Simulation summary

formula	symmetry	system	method	V/N [Å3/atom]
Y$_2$Al$_3$BN$_6$	Cm	pressurized to 4.5 GPa	PBE	12.0
GeSi2O6	C222	+1.6% uniaxial strain along [001]	PET-OMat-S (machine-learned potential)	14.9